Calculated properties

Q: What does rev-vdW-DF2 give for adsorbed HCOO on Mo(110) with preadsorbed Cl at 8.9 atoms/nm² (1.12 nm² cell) (remark: the layer rearranges into a higher form than its reference, and a lower one may exist)?
A: The shortest adsorbate-to-substrate O–Mo bond distance is 2.15 Å, the longest O–C bond in the adsorbed species is 1.39 Å and the intra-adsorbate C–H bond length is 1.11 Å.

Task: estimate the vdW-DF2 result for clean beta-phase Mo2N(001) substrate after MoOCl4 adsorption (coverage 0.69 per nm², intact) (remark: the surface is metastable, as it has a lower form).
Answer: shortest O(adsorbate)-Mo(surface) bond length 2.08 Å